Al<sub>2</sub>IrZr<sub>6</sub> (space group P-62m, #189) was studied in DFT (r2SCAN), where its mean interband ε2 from 800 to 2500 nm equals 31.

Within DFT (r2SCAN), Ce<sub>4</sub>Si<sub>3</sub>S<sub>12</sub> (space group R3c, #161) is found to have an energy of formation of -1.67 eV per atom.

Within r2SCAN+rVV10 shifted to the HSE06 gap, NpBrCl<sub>4</sub> (space group P-1, #2) is found to have a computed onset above band gap of 0.06 eV, an onset of direct absorption at 10 per μm of 2.64 eV, a direct absorption at 589 nm of 7.6 per μm and an efficiency of an ideal solar cell 0.5 μm thick by direct absorption of 24.6 %.

PtPdBiO<sub>6</sub> (space group P-31c, #163) was studied in DFT (r2SCAN), where its states at the Fermi level equals 0.23 per eV per atom.

SnTiTe<sub>6</sub> (space group C2/m, #12) was studied in r2SCAN+rVV10, where its elastic constant (C46) equals -2.0 GPa.

ordered Cs<sub>1.5</sub>K<sub>0.5</sub>NaBi (space group P3m1, #156) was studied in r2SCAN+rVV10, where its electrons per atom (filled shells, Cs 5p) equals 6.0, its band centre from the valence band top (filled shells, Cs 5p) equals -9.62 eV, its electrons per atom (filled shells, K 3p) equals 6.0, its band centre from the valence band top (filled shells, K 3p) equals -15.13 eV, its electrons per atom (filled shells, Bi 6s) equals 1.8 and its band centre from the valence band top (filled shells, Bi 6s) equals -8.99 eV.

Within DFT (r2SCAN), MgBa<sub>3</sub>Te<sub>2</sub>O<sub>9</sub> (space group P-3m1, #164) (remark: metallic, and in good metals electrons carry most of the heat) is found to have a bulk over shear modulus of 1.71, a longitudinal sound speed of 5.83 km/s, a transverse sound speed of 3.34 km/s, a mean sound speed of 3.71 km/s, a Debye temperature of 455 K and a minimum lattice thermal conductivity of 1.2 W/(m K).

Sr<sub>2</sub>TeCl<sub>2</sub> (space group P-3m1, #164) was studied in r2SCAN+rVV10, where its computed least direct gap equals 3.68 eV and its computed band gap with spin-orbit coupling equals 3.15 eV.